* amorphous InGaZnO_x (In/Ga/Zn molar ratio 1/1/4), Zn atom (with a share of the trapped electrons; neighbours O at 1.99, 1.99 and 2.10 Å; nearest metal In at 2.63 Å; 2.35 Å from the defect) at interstitial H (charge -1; as a hydroxyl; nearest metals Zn at 2.3 Å, Zn at 2.7 Å, Zn at 2.7 Å, Ga at 2.8 Å and In at 2.8 Å): HSE06 ΔSCF on r²SCAN geometries (remark: not checked against measurements; a learned potential made the glass; metals trap two of the electrons, and in HSE06 such forms are almost never as stable as charge +1; includes a lasting rearrangement of the glass; without the cell's charged background, about 0.2 eV higher per unit of positive charge) core-electron binding energy shift ΔCEBE of Zn 2p from the Zn mean in the defect-free film 0.32 eV
* amorphous In-Ga-Zn oxide (In:Ga:Zn = 1:3:2), Zn atom (neighbours O at 2.02, 2.03, 2.03 and 2.17 Å; H at 1.83 Å; nearest metal Zn at 2.96 Å; 1.83 Å from the defect) at interstitial H (charge -1; as H on metal; nearest metals Zn at 1.8 Å, In at 2.0 Å, Zn at 2.6 Å, Ga at 2.8 Å and Ga at 2.9 Å): r²SCAN ΔSCF (remark: not checked against measurements; a learned potential made the glass; usually not the lowest form at this charge; without the cell's charged background, about 0.2 eV higher per unit of positive charge) core-electron binding energy shift ΔCEBE of Zn 2p from the Zn mean in the defect-free film -0.06 eV